compound & space group & system & theory & remark & result \\
\hline
ruthenium metal & P6_3/mmc, no. 194 & under equibiaxial tensile strain in the (11-20) plane, relaxed along the normal & PBEsol & - & true stress averaged over the two in-plane directions at ε_biax = 0.8% 5.68 GPa; true stress averaged over the two in-plane directions at ε_biax = 2% 13.6 GPa; true stress averaged over the two in-plane directions at ε_biax = 4% 24.8 GPa; true stress averaged over the two in-plane directions at ε_biax = 6% 33.8 GPa \\
SiHCl2 adsorbate on Co/Si-terminated CoSi(100) with a preadsorbed iPr-amd density of 1.3 nm⁻² & - & 1.56 nm² cell, iPr-amd: N,N'-diisopropylacetamidinate & rev-vdW-DF2 & - & shortest Cl–Co bond length between adsorbate and surface 2.48 Å; shortest Si–Co bond length between adsorbate and surface 2.22 Å; nearest-neighbor distance from adsorbate Si to surface Si 2.76 Å; shortest H–Co bond length between adsorbate and surface 1.58 Å; longest Cl-Si bond length in the adsorbate 2.27 Å; length of the Si–H bond in the adsorbed state 1.75 Å \\
ordered Hf0.5Zr0.5O2 & Pc, no. 7 & Sc on the Hf site, polar orthorhombic phase, Hf and Zr in alternate (001) planes, charge 0, spin 1/2, about C1 symmetry, nucleus: O with 2 Zr at 2.11 to 2.22 Å, 1 Hf at 2.12 Å and 1 Sc at 2.32 Å, 2.77 Å from the atom with the most spin & HSE06 & a lower, rearranged state exists & Fermi contact hyperfine coupling a_iso of ¹⁷O -4.42 MHz; A_dip(¹⁷O) (A∥ = A_iso + 2A_dip) -4.09 MHz; quadrupolar coupling constant χ of oxygen-17 -1.46 MHz; EFG asymmetry parameter η 0.32; Voronoi spin population of the atom 0.021 electrons; integrated s spin density inside the atomic PAW sphere 0.001 electrons \\
bare Ir(111) & - & band of the bend of CH bonded to two C, Ir and Pt (mixed with the C-C stretch of CH bonded to two C and Pt; wag of CH2 bonded to C and Ir; the 4th highest in wavenumber of 5 such; one mode per cell) at the reacting site after the step Pt(MeCp)Me3 → C9H15Pt* + H* (Pt(MeCp)Me3 dissociates at a C-H bond of the ring's methyl), 1.0 nm² cell & r2SCAN+rVV10 & not checked against measurements; the product may have lower forms & infrared band strength per cell for out-of-plane polarisation 0.1 km/mol \\
monoclinic gallium(III) oxide & - & Be–Sn complex (Be_Ga–Sn_Ga), lowest-energy structure taken separately for each charge & r²SCAN & not checked against measurements & charge-state +1 relaxation volume, Fermi level pinned to the valence band edge -0.8 Å^3; trace of the relaxation volume tensor for q = +1, E_F at the CBM 6.4 Å^3 \\
zinc blende AlN with Zn on 12.5% of the cation sites and Ge on 12.5% of the cation sites & - & stress-free, one quasi-random Al36Zn6Ge6N48 cell & PBEsol & not checked against measurements & lattice parameter a 4.407 Å \\
amorphous In-Zn oxide (In:Zn = 1:2) & - & O atom (bonded to 2 In and 2 Zn at 1.90 to 2.27 Å), defect-free, quenched sample 7 & r²SCAN & such values missed their lab check; a learned potential made the glass & C_Q(¹⁷O) 1.46 MHz; EFG asymmetry parameter η 0.45 \\
reactant-side complex (gas-phase protolysis, Ta(CH3O)2Br3 + CH3OH → Ta(CH3O)3Br2 + HBr) & - & singlet state & PW6B95-D3(BJ)//ωB97X-D3(BJ) & not checked against measurements & ΔH(298 K) relative to separated reactants -77.4 kJ mol⁻¹ \\
alpha-aluminum oxide & - & Ga–Ga complex (Ga_Al–Ga_Al), charge +1, spin 1/2, about C1 symmetry, nucleus: Al with 6 O at 1.85 to 1.97 Å, 3.31 Å from the atom with the most spin & HSE06 & the isotropic part lacks core polarization & isotropic ²⁷Al HFCC -7.70 MHz; ²⁷Al anisotropic hyperfine constant b (A∥ = a + 2b) 0.56 MHz \\
the aqueous cleavage of the Ga-N bond of Ga(OH)2(H2O)-NHGa(OH)2(H2O) (a cluster model of GaN) by HF2⁻ & - & 3 further explicit waters, etchant at 1 mol/L, a path on which the metal first binds the new group & ωB97M-V/C-PCM//B3LYP-D4 & this method missed its lab check; includes the metal's uptake of water; the metal may hold too few waters; forms with a further bridge, which can be much lower, were left out & free energy of the product complex with respect to the isolated reactants at 25 °C -61.7 kJ mol⁻¹ \\
ordered Ga0.875Al0.125As & F-43m, no. 216 & Ag on the Al site, ordered phase of the alloy & r2SCAN with HSE06 band edges & a further charge may be stable & highest thermodynamically stable charge state 0.00 e; q_min (lowest stable charge state) -2 e \\
reconstructed amorphous InGaZnO4 with OH & - & recoil ejection of In from the surface, 1.16 nm² slab at 0 K, In launched along the outward normal from 2.19 Å below the top atom, 6 bonds to substrate O & r²SCAN & a learned potential made the glass & mean indium-oxygen bond length to the surface before the kick 2.20 Å; Bader charge on the kicked In atom before the kick 1.96 e; mean Bader charge on the bonded O neighbors before the kick -1.30 e \\
near-interface N_O in an a-Al2O3/a-InGaZnO4 stack & - & 6.5 Å from interface 1 on the amorphous InGaZnO4 side & HSE06 & one site in one model; the glass itself may hold the carrier; includes a wider rearrangement of the stack; an unsure charge correction; its depth differs with its charge; this method missed its lab check & thermodynamic charge-state transition energy (+5/+3) measured from the valence band top of amorphous InGaZnO4 2.17 eV; thermodynamic charge-state transition energy (+5/+2) measured from the valence band top of amorphous InGaZnO4 2.13 eV \\
amorphous ZrO2 & - & reaction Zr-O + H2S → Zr-SH + H-O of one molecule with one Zr-O bond, at one 2.04 Å bond picked as typical, with the attacked Zr bonded to 6 O, and the leaving O to 3 Zr at angles of 106° and 142° to the bond & r2SCAN on r2SCAN+rVV10 geometries & not checked against measurements; a learned potential made the glass; other bonds change too; the search is unsure in glasses with a metal & energy of the molecular precursor state relative to the gas-phase molecule plus the empty glass 2.65 eV \\
amorphous In-Ga-Zn oxide (In:Ga:Zn = 3:1:1) & - & In atom (bonded to 6 O at 2.03 to 2.64 Å), defect-free, quenched sample 7 & HSE06 on r2SCAN geometries & such values missed their lab check, which had only other elements; a learned potential made the glass & ¹¹⁵In C_Q 215 MHz \\
interstitial H near the a-ZrO2/a-Al2O3 interface & - & z = 1.6 Å into a-ZrO2 (z = 0 at interface 2), nearest bonded atoms 1 O at q = +1 and 2 Zr at q = -1 & HISS & one site in one model; the H stays a proton, with its electrons on the stack's own atoms; its depth differs with its charge; the same calculation in HSE06 missed its lab check & effective correlation energy U for defect charge q = 0 -2.69 eV \\
antipolar orthorhombic (Pbca) Hf0.5Zr0.5O2 with S on 1.56% of the anion sites & - & unstressed, disorder represented by a single Hf16Zr16O63S quasirandom cell & r2SCAN+rVV10 & not checked against measurements & relative energy with respect to the ferroelectric Pca2_1 phase -18.5 meV per formula unit \\
hydroxylated (101) face of α-cristobalite SiO2 with 4.9 OH nm⁻² present as single silanols & - & band of the Hf-O stretch of O bonded to Hf and Si (mixed with the Hf-O stretch of OH bonded to Hf; one mode per cell) at the reacting site after the step Hf-O-H* + SiH(NMe2)3 → Hf-O-SiH(NMe2)2* + HNMe2 (earlier: HfCl4 binds at O-H and loses Cl as HCl, then H2O replaces the grafted group's Cl with OH, releasing HCl (three times)), cell covering 1.6 square nanometres & PBEsol & not checked against measurements; the product may have lower forms; less sure, as it couples to atoms that were held & infrared band strength per cell for out-of-plane polarisation 0.2 km/mol \\
α-AlF3(01-12) at its sixfold-coordinated site & - & reaction Al* + 3 F* + 2 NMe3(g) → Al vacancy + AlF3(NMe3)2(g) at a top Al atom (originally bonded to 6 F), simulation cell with a 1.92 nm² cross-section parallel to the surface & rev-vdW-DF2//r2SCAN+rVV10 & not checked against measurements & overall energy of reaction per atom etched 2.01 eV \\
aqueous Mo–N bond cleavage by H2O2 (O–O bond intact) in the MoO2(OH)-NHMoO2OH cluster model of an oxidized molybdenum nitride surface & - & pathway with the entering group first bound to the metal, at 1 M etchant with 3 more explicit waters & ωB97M-V/C-PCM//B3LYP-D4 & this method missed its lab check; the change with temperature is unreliable; the metal has fewer neighbors than in many solids, so may react far more easily than its film; the metal may hold too few waters; ωB97M-V's barriers on metals are below measured ones; forms with a further bridge, which can be much lower, were left out & per-bond log10 TST rate (rate in s⁻¹) for 1 M etchant at T = 80 °C 7.6 \\
In-Ga-O in the amorphous phase (In:Ga at. ratio 1:2) & - & O atom (neighbours Ga at 1.83 Å (which has 5 O), Ga at 1.93 Å (5 O), In at 2.16 Å (6 O)), defect-free quenched configuration #6, spectral broadening 1 eV, measured ZnO peak used as the energy calibration standard & LAK with a full core hole on r2SCAN geometries & such values missed their lab check; a learned potential made the glass & rising-edge energy at 0.25 Mb in the O K-edge absorption spectrum 532.44 eV; centroid energy of the O K-edge absorption spectrum between 528 and 548 eV 538.84 eV; location of the 1st of 4 maxima in the O K-edge absorption cross-section 534.3 eV; energy of the 2nd of 4 peaks in the O K-edge XANES 535.6 eV; hν at O K-edge XAS peak 3 of 4 538.9 eV; O K-edge NEXAFS peak position (4th of 4) 543.4 eV \\
intermediate in the aqueous cleavage of the Si-H bond of SiH(GeH3)(OH)-H (a cluster model of SiGe) by HF2⁻ & - & 3 further explicit waters, etchant at 1 mol/L, associative path; at this point: adduct & B3LYP-D4/C-PCM & - & silicon–hydrogen separation along the bond to the leaving group 1.485 Å; interatomic distance between Si and F in the new bond 1.833 Å; angle between the newly bound group and the leaving group at the reaction center 88 degrees \\
aqueous-phase Si-N cleavage by HF + HCl in SiH(OH)2-NHSiH3 (SiN cluster model) & - & 3 more waters included explicitly, 1 mol dm⁻³ etchant with its components already associated, proceeds associatively & ωB97M-V/SMD//B3LYP-D4 & this method missed its lab check; ωB97M-V's Si-N barriers are far below those from measured etch rates & ΔG‡ at 25 °C (maximum rise in G from the reactants or any prior minimum) 22.2 kJ mol⁻¹; log10 of the Eyring rate constant per bond (s⁻¹) at 25 °C and 1 M preassociated etchant 8.9 \\
ordered ZnSe0.25S0.75 & P-43m, no. 215 & Co on the Zn site, ordered phase of the alloy & r2SCAN with HSE06 band edges & less sure for a partly filled d or f shell; the host's gap may be too narrow; this method missed its lab check & transition level ε(0/-1) measured from the VBM 2.53 eV; transition level ε(0/-1) measured down from the CBM 0.50 eV \\
In-Zn-O in the amorphous phase (In:Zn at. ratio 1:5) & - & Zn atom (bonded to 4 O; 3.52 Å from the defect) at an O vacancy with one H 2.7 Å away (charge -1; as H on metal; the missing O was bonded to 4 Zn; the metals nearest to the vacant site are Zn at 1.6 Å, Zn at 1.7 Å, Zn at 1.7 Å, Zn at 2.8 Å and Zn at 3.1 Å) & HSE06 on r2SCAN geometries & such values missed their lab check; a learned potential made the glass; metals trap two of the electrons, and in HSE06 such forms are almost never as stable as charge +1 & C_Q(⁶⁷Zn) 17.4 MHz \\
cubic boron nitride & - & Be on the B site, charge -1, atom: B with 4 N at 1.52 to 1.58 Å, 2.5 Å from the defect & PBEsol ΔSCF on r2SCAN geometries & such values missed their lab check, which had only other elements & ΔE_B(B 1s) relative to the perfect crystal -0.77 eV \\
6.25 cat% Al-doped polar orthorhombic ZrO2 (Pca21) with charge-compensating vacancies on 1.56% of the oxygen sites and dopants sequentially filling neighboring cation layers perpendicular to the c axis & - & supercell of Zr30Al2O63, σ_ij = 0 for all components & HSE06 & not checked against measurements & mean electronic dielectric constant 4.57 \\
ordered Mg0.75Cd0.25Te & P-43m, no. 215 & Fe on the Mg site, ordered phase of the alloy & r2SCAN+rVV10 & - & QTAIM charge of the Fe atom with the defect in the +1 charge state 0.90 e; QTAIM charge of the Fe atom with the defect in the 0 charge state 0.81 e; QTAIM charge of the Fe atom with the defect in the -1 charge state 0.49 e \\
CCHCHCC* dissociation into CHCHC* + C2* on ScSi(010) with a mixed Sc/Si termination (c < a < b) & - & - & rev-vdW-DF2 & this method missed its lab check & energy barrier for the surface reaction from the adsorbed initial state 0.96 eV \\
Ga-Zn-O in the amorphous phase (Ga:Zn at. ratio 2:1) & - & Ga atom (bonded to 4 O; 2.46 Å from the defect) at interstitial H (charge +1; as a hydroxyl; nearest metals Ga at 2.4 Å, Ga at 2.5 Å, Zn at 2.5 Å, Ga at 2.6 Å and Ga at 3.4 Å) & HSE06 on r2SCAN geometries & such values missed their lab check; a learned potential made the glass; includes a lasting rearrangement of the glass & C_Q(⁷¹Ga) 8.6 MHz \\
H-decorated P_Si near the (001) Si–Si4O5N2 interface & - & in the silicon, 1.0 Å away from interface 1 & r²SCAN & one site in one model; not checked against measurements & ΔE_rxn for passivation (ref. molecular H2, E_F at Si midgap, neg. = exothermic) -0.21 eV \\
trichromium silicide & Pm-3n, no. 223 & anti-site disordering, S = 0.75 on a scale from 0 (random) to 1 (ordered), ferromagnetic start, static atoms, directional average, majority and minority spin currents in parallel & r2SCAN + Kubo-Greenwood on PBEsol geometries & not checked against measurements; spin mixing could raise it; some moments ended antiparallel, which may not be the lowest order; this functional tends to overestimate metals' moments & ρ_res 102 μΩ-cm \\